amorphous In2O3, O atom (bonded to 3 In at 2.02 to 2.11 Å), defect-free, quenched sample 1
functional: LAK on r²SCAN geometries
remark: such values missed their lab check; a learned potential made the glass
¹⁷O NMR quadrupolar coupling parameter C_Q: 4.35 MHz

amorphous oxide with a metal composition of In:Ga:Zn = 1:2:1, O atom (bonded to 1 In, 2 Ga and 1 Zn at 1.91 to 2.24 Å), defect-free, quenched sample 3
functional: r2SCAN meta-GGA
remark: such values missed their lab check; a learned potential made the glass
¹⁷O NMR quadrupolar coupling parameter C_Q: -2.90 MHz
ηQ: 0.48

low-density a-InGaZnO4 (ρ = 5.53 g/cm³), O atom (bonded to 1 In and 3 Zn; 3.34 Å from the defect) at an O vacancy (charge +2; the missing O was bonded to 2 In and 1 Zn; nearest metals In at 2.2 Å, In at 2.4 Å, Zn at 2.6 Å, Zn at 3.7 Å and Zn at 3.7 Å)
functional: LAK on r²SCAN geometries
remark: such values missed their lab check; a learned potential made the glass; the sign means little, as η is near 1
¹⁷O NMR quadrupolar coupling parameter C_Q: -2.59 MHz

amorphous Ga-Zn oxide (Ga:Zn = 1:2), O atom (bonded to 1 Ga and 2 Zn; 3.10 Å from the defect) at interstitial H (charge -1; as a hydroxyl; nearest metals Ga at 2.4 Å, Zn at 2.5 Å, Zn at 2.5 Å, Zn at 2.6 Å and Zn at 3.0 Å)
functional: r2SCAN meta-GGA
remark: such values missed their lab check; a learned potential made the glass; it may ionize in a larger cell; metals trap two of the electrons, and in HSE06 such forms are almost never as stable as charge +1
¹⁷O NMR quadrupolar coupling parameter C_Q: 5.45 MHz
ηQ: 0.41